Computed values

DFT-HSE06 run on wurtzite GaN (space group P6_3mc), Li–Li complex (Li_Ga–Li_i), charge 0, spin 1/2, about Cs symmetry, nucleus: Li with 3 N at 1.96 to 2.05 Å, 1 Li at 2.03 Å and 4 Ga at 2.43 to 2.62 Å, part of the defect, 1.96 Å from the atom with the most spin finished: isotropic hyperfine constant a(⁷Li) = 10.6 MHz, axial component b of the ⁷Li hyperfine tensor (A∥ = A_iso + 2b) = 4.16 MHz, C_Q(⁷Li) = -0.27 MHz, nuclear quadrupole coupling asymmetry η = 0.14, site spin magnetisation (Voronoi-cell integration) = 0.029 electrons, atomic s spin population ρ_s (PAW sphere) = 0.001 electrons
HISS run on O vacancy with extra NH, near the a-Al2O3/a-InGaZnO4 interface, 6.4 angstroms inside the InGaZnO4 (amorphous) from interface 1 (remark: one site in one model; a metastable level in HSE06; the passivant doesn't stay bonded at the defect; includes a wider rearrangement of the stack; an unsure charge correction; its depth differs with its charge; the same calculation in HSE06 missed its lab check) finished: (+5/+4) charge transition level above the a-InGaZnO4 VBM = 1.49 eV
DD-PBE0 on HSE06 geometries run on tetragonal SrTiO3 (space group I4/mcm), Mo on Ti's site, charge -1, spin 3/2, about C4h symmetry, nucleus: Mo with 6 O at 2.02 Å, part of the defect and with the most spin (remark: transition-metal guests' couplings missed their lab check; some of the distortion may be the host's own; the orbital term is left out, and may be large) finished: isotropic ⁹⁵Mo hyperfine coupling a = 67.7 MHz, anisotropic ⁹⁵Mo hyperfine constant b (A∥ = a + 2b) = 0.08 MHz
DFT-PBEsol run on ZnS (space group F-43m), under uniaxial tension along [110], all other stress components relaxed (remark: not checked against measurements) finished: engineering tensile strain at peak stress = 25 %